| formula | space group | system | method | result |
|---|---|---|---|---|
| Al7Ni | No. 2 | neutral V_Ni, 32-atom cell | DFT (r2SCAN) | mean density of states in a window of roughly ±0.4 eV centred on EF 0.379 states/eV per atom |
| Co4NbTi | No. 216 | Ru_Co, 1 in 16 | DFT-PBE | mean density of states in a window of roughly ±0.4 eV centred on EF 1.511 states/eV per atom; spin polarisation in the vicinity of the Fermi level -11.50 %; largest on-site spin moment 0.526 μB |